[r2SCAN] amorphous Si37.8La4.7O7.5N50.1 (remark: a learned potential made the glass): static dielectric constant = 10.8
[r2SCAN with HSE06's shift] amorphous (Ti0.39Te0.61)O2 (remark: a learned potential made the glass): computed optical band gap (Tauc) = 3.51 eV, refractive index n at λ = 633 nm = 2.257
[r2SCAN+rVV10] amorphous Al-La-Nb-O (cation ratio Al:La:Nb = 55:29:16) (remark: a learned potential made the glass): gravimetric density = 4.578 g/cm^3, modulus of elasticity in tension = 101 GPa, mean number of nearest neighbours around a cation = 5.43, mean nearest-neighbour bond distance = 2.110 Å, ΔE_f = -3.34 eV/atom
[r2SCAN] amorphous gallium-germanium-selenium (19 at.% Ga, 28 at.% Ge and 53 at.% Se) (remark: a learned potential made the glass): static dielectric constant = 17.0
[r2SCAN with HSE06's shift] amorphous La-doped ZrO2 (8 cation % La) (remark: a learned potential made the glass): computed optical band gap (Tauc) = 5.06 eV, refractive index n at λ = 633 nm = 2.165
[r2SCAN] amorphous tungsten-molybdenum (76 at.% W and 24 at.% Mo) (remark: a learned potential made the glass): gravimetric density = 16.51 g/cm^3, average CN = 13.0, mean nearest-neighbour bond distance = 2.890 Å, ΔE_f = 0.377 eV/atom
[r2SCAN+rVV10] amorphous germanium-silicon-tellurium (17 at.% Ge, 18 at.% Si and 65 at.% Te) (remark: a learned potential made the glass): gravimetric density = 4.814 g/cm^3, modulus of elasticity in tension = 19.4 GPa, average CN = 2.72, mean nearest-neighbour bond distance = 2.588 Å, ΔE_f = 0.0328 eV/atom
[r2SCAN] amorphous Si28.1B4.3Al3.9La2.7O37.8N23.2 (remark: a learned potential made the glass): static dielectric constant = 7.24
[r2SCAN+rVV10] amorphous antimony-tellurium (16 at.% Sb and 84 at.% Te) (remark: a learned potential made the glass): gravimetric density = 5.833 g/cm^3, modulus of elasticity in tension = 21.4 GPa, average CN = 2.48, mean nearest-neighbour bond distance = 2.892 Å, ΔE_f = 0.0751 eV/atom
[r2SCAN+rVV10] amorphous (Hf0.65Si0.35)O2 (remark: a learned potential made the glass): gravimetric density = 6.758 g/cm^3, modulus of elasticity in tension = 107 GPa, mean number of nearest neighbours around a cation = 5.42, mean nearest-neighbour bond distance = 1.984 Å, ΔE_f = -3.41 eV/atom
[r2SCAN with HSE06's shift] amorphous gallium-germanium-tellurium-selenium (20 at.% Ga, 9 at.% Ge, 31 at.% Te and 40 at.% Se) (remark: a learned potential made the glass): refractive index n at λ = 1550 nm = 3.198
[r2SCAN+rVV10] amorphous B-Ca-O (cation ratio B:Ca = 63:37) (remark: a learned potential made the glass): gravimetric density = 2.600 g/cm^3, modulus of elasticity in tension = 57.8 GPa, mean number of nearest neighbours around a cation = 4.43, mean nearest-neighbour bond distance = 1.945 Å, ΔE_f = -2.89 eV/atom
[r2SCAN+rVV10] amorphous Ta-Hf-O (cation ratio Ta:Hf = 72:28) (remark: a learned potential made the glass): gravimetric density = 7.994 g/cm^3, modulus of elasticity in tension = 110 GPa, mean number of nearest neighbours around a cation = 5.93, mean nearest-neighbour bond distance = 2.009 Å, ΔE_f = -3.19 eV/atom
[r2SCAN+rVV10] amorphous La53Si30Ta17 oxide (remark: a learned potential made the glass): gravimetric density = 5.664 g/cm^3, modulus of elasticity in tension = 85.1 GPa, mean number of nearest neighbours around a cation = 6.07, mean nearest-neighbour bond distance = 2.250 Å, ΔE_f = -3.46 eV/atom
[r2SCAN] amorphous tungsten-zirconium-nitrogen (56 at.% W, 5 at.% Zr and 39 at.% N) (remark: a learned potential made the glass): gravimetric density = 14.21 g/cm^3, ΔE_f = -0.143 eV/atom
[r2SCAN+rVV10] amorphous Al67Hf18Zr15 oxide (remark: a learned potential made the glass): gravimetric density = 4.977 g/cm^3, modulus of elasticity in tension = 158 GPa, mean number of nearest neighbours around a cation = 5.29, mean nearest-neighbour bond distance = 1.941 Å, ΔE_f = -3.39 eV/atom
[r2SCAN] amorphous germanium-arsenic-tellurium (9 at.% Ge, 26 at.% As and 65 at.% Te) (remark: a learned potential made the glass): static dielectric constant = 29.6
[r2SCAN+rVV10] amorphous Si27Al9Y4.9O27.2N31.9 (remark: a learned potential made the glass): gravimetric density = 3.317 g/cm^3, modulus of elasticity in tension = 177 GPa, mean number of nearest neighbours around a cation = 4.39, mean nearest-neighbour bond distance = 1.860 Å, ΔE_f = -2.06 eV/atom
[r2SCAN] amorphous Ti-Ta-La-O (cation ratio Ti:Ta:La = 43:38:19) (remark: a learned potential made the glass): static dielectric constant = 24.5
[r2SCAN] amorphous Ta-Zr-O (cation ratio Ta:Zr = 66:34) (remark: a learned potential made the glass): static dielectric constant = 21.4
[r2SCAN+rVV10] Si0.7Mg0.3O0.523N0.785 glass (remark: a learned potential made the glass): gravimetric density = 2.896 g/cm^3, modulus of elasticity in tension = 169 GPa, mean number of nearest neighbours around a cation = 4.23, mean nearest-neighbour bond distance = 1.839 Å, ΔE_f = -1.83 eV/atom
[r2SCAN] amorphous iron-titanium-boron (58 at.% Fe, 20 at.% Ti and 22 at.% B) (remark: a learned potential made the glass): gravimetric density = 6.551 g/cm^3, average CN = 12.0, mean nearest-neighbour bond distance = 2.521 Å, ΔE_f = -0.0942 eV/atom
[r2SCAN with HSE06's shift] amorphous Al-Zr-Ta-O (cation ratio Al:Zr:Ta = 52:31:17) (remark: a learned potential made the glass): computed optical band gap (Tauc) = 5.07 eV, refractive index n at λ = 633 nm = 1.953
[r2SCAN+rVV10] amorphous Si36.2Sr7.4O9.6N46.8 (remark: a learned potential made the glass): gravimetric density = 3.306 g/cm^3, modulus of elasticity in tension = 170 GPa, mean number of nearest neighbours around a cation = 4.49, mean nearest-neighbour bond distance = 1.988 Å, ΔE_f = -1.45 eV/atom